Crystal; Symmetry; System; Method; Remark; CBM effective mass [mₑ]; experiment
Ga4Te2SeS; P3m1; -; PBE+D3(BJ); -; 0.14; -
YInF6; P4/mmm; +0.75% biaxial strain in the (110) plane; r2SCAN; -; 0.59; -
MgCdGa2Al2O8; Imm2; -; PBEsol; -; 0.28; -
Hf2ZrTiSe8; I-42m; -; PBE; doubtful: the gap is so narrow that the bands may be inverted; 0.36; -
Li2BaTa2O7; I4/mmm; +1.5% uniaxial strain along [110], other dimensions held; PBEsol; -; 0.42; -
ZrGeSi2O8; C2; -; PBEsol; -; 0.66; -
cubic GaN; -; at 3 GPa; PBE; -; 0.15; GaN (zincblende, F-43m) at ambient pressure: electron mass 0.15 m_e (band edge)
CsYHgSe3; Cmcm; -1% biaxial strain in the (001) plane; LDA; -; 0.20; -
SrAl2TiO6; R32; at 5 GPa; rSCAN; doubtful; 1.90; -
Pb4Zr2Sb2O13; Imm2; -3.6% uniaxial strain along [100]; rSCAN; -; 0.35; -
WMo3S3Te5; Pm; +1.6% biaxial strain in the (001) plane, other dimensions held; PBEsol; -; 0.61; -
defect chalcopyrite HgGa2Se4; I-4; -; r2SCAN; -; 0.14; -
AuBiCl4; C2/m; -; PBE+D4; -; 0.71; -
Lu2ScAlO6; P4/mmm; -; PBEsol; -; 0.46; -
B5N2P3; Imm2; -; PBE; -; 0.34; -
anatase HfO2; -; +1% biaxial strain in the (001) plane, other dimensions held; PBEsol; -; 0.59; -
Pb2SnTiO6; Fm-3m; -; LDA+U; -; 0.28; -
ZrSiC2; P6_3mc; -; PBE; -; 0.24; -
Sr3HfPb2O9; Cmmm; -; mBJ; -; 0.25; -
PbSiC2; P3m1; -; r2SCAN; -; 0.15; -
Li2BiNbO6; R3; +1.5% uniaxial strain along [0001]; LDA; -; 0.76; -
ScZnInO4; R3m; +1.5% biaxial strain in the (11-20) plane; PBEsol; -; 0.25; -
Li2GeTeO6; R3; -; PBE+D3(BJ); -; 0.53; -
CaLa2TiO6; P21/c; -; PBEsol; doubtful: the differences between the cells may be largely numerical noise or rounding; 1.68; -
MgCdHF3; Cmcm; +1.5% biaxial strain in the (001) plane, other dimensions held; PBEsol; -; 1.00; -
chalcopyrite CuAlS2; I-42d; +2% uniaxial strain along [100], other dimensions held; PBE; -; 0.21; unstrained CuAlS2 (I-42d): electron mass 0.12 m_e (single crystal, exciton reflectivity analysis)
Mg3Zn2O5; R-3m; -1.5% uniaxial strain along [0001]; PBE; -; 0.31; -
AlB3N4; Amm2; at 2 GPa; rVV10; -; 0.79; -
Zn4S3O; Cm; +1.2% biaxial strain in the (010) plane; PBEsol+D3; -; 0.17; -
Pb2SSe; Imma; -; PBE; doubtful: the gap is so narrow that the bands may be inverted; 0.15; -
K3PS2Se2; Fmm2; -; LDA; -; 0.67; -
PbAl2HfO6; P4/mmm; -; PBE; -; 0.50; -